| Compound | Symmetry | Method | Remark | ΔHf [eV/atom] |
|---|---|---|---|---|
| H2TaSbS6 | R3 | DFT-LDA | doubtful: it relaxed to a cell whose proportions differ from the given one's by over 8% | -0.36 |